DFT results

## Cr2SbAsO6 in R3
HSE results
band gap by HSE06: 3.98 eV

## AgCuMnO4 in P2/m, #10
HSE results
band gap by HSE06: 0.00 eV

## Cr2Nb4O13 in C2/m, #12
HSE results
band gap by HSE06: 3.07 eV

## Ca2CoOsO6 in P21/c, #14
HSE results
band gap by HSE06: 0.94 eV